First-principles data

1. corundum (aluminium oxide), Ru interstitial (Ru<sub>i</sub>), charge +3, spin 1/2, about C1 symmetry, nucleus: Al with 6 O at 1.80 to 2.12 Å, 3.49 Å from the atom with the most spin: HSE06 (remark: the isotropic part lacks core polarization) principal ²⁷Al hyperfine coupling of smallest magnitude 6.11 MHz, aluminum-27 A-tensor principal value ranked second by magnitude 6.27 MHz, largest-magnitude principal component of A(²⁷Al) 9.21 MHz
2. aluminium nitride (AlN), W atom occupying an Al lattice site (WAl), charge 0, spin 3/2, about Cs symmetry, nucleus: Al with 4 N at 1.87 to 1.90 Å, 3.1 Å from the atom with the most spin, mean of 2 alike: HSE06 (remark: the ground state is unsure; the isotropic part lacks core polarization) principal ²⁷Al hyperfine coupling of smallest magnitude 7.39 MHz, aluminum-27 A-tensor principal value ranked second by magnitude 7.66 MHz, largest-magnitude principal component of A(²⁷Al) 9.76 MHz